Calculated properties

GaN, F_N
functional: DD-RSH-CAM
minimum F–Ga interatomic distance in charge state +2: 2.17 Å
F off-site displacement, q = +2: 0.02 Å
minimum F–Ga interatomic distance in charge state 0: 1.92 Å
F off-site displacement, q = 0: 1.11 Å

GaAs, F_As
functional: DD-RSH-CAM
minimum F–Ga interatomic distance in charge state +2: 2.04 Å
F off-site displacement, q = +2: 0.78 Å
minimum F–Ga interatomic distance in charge state 0: 2.01 Å
F off-site displacement, q = 0: 1.13 Å